First-principles data

| compound | space group | system | theory | remark | principal ²⁷Al hyperfine coupling of smallest magnitude [MHz] | intermediate-magnitude principal value of the ²⁷Al hyperfine tensor [MHz] | ²⁷Al principal hyperfine constant Aii (largest in magnitude) [MHz] |
|---|---|---|---|---|---|---|---|
| wurtzite AlN | P63mc | Li on Al's site next to Li on Al's site, charge -1, spin 1/2, about C1 symmetry, nucleus: Al with 4 N at 1.85 to 1.95 Å, 1.95 Å from the atom with the most spin | hybrid DFT (HSE06) | the ground state is unsure; the isotropic part lacks core polarization | -5.12 | -10.6 | -11.3 |
| corundum (Al2O3) | - | substitutional Cl impurity at the O site next to a substitutional Ge impurity at the Al site, charge -1, spin 1/2, about C1 symmetry, nucleus: Al with 6 O at 1.87 to 2.06 Å, 2.82 Å from the atom with the most spin | hybrid DFT (HSE06) | the isotropic part lacks core polarization | 40.0 | 40.1 | 57.2 |